Simulation summary

binary-encounter-Bethe (BEB) theory on G0W0 levels//ωB97X-D3(BJ) run on gaseous IrF2Cl2, name: dichlorodifluoroiridium (remark: not checked against measurements) finished: total electron-impact ionization cross section at 12 eV = 0.0494 Å², total electron-impact ionization cross section at 15 eV = 1.24 Å², total electron-impact ionization cross section at 20 eV = 4.21 Å², total electron-impact ionization cross section at 30 eV = 8.69 Å², total electron-impact ionization cross section at 50 eV = 12.7 Å², total electron-impact ionization cross section at 70 eV = 13.8 Å²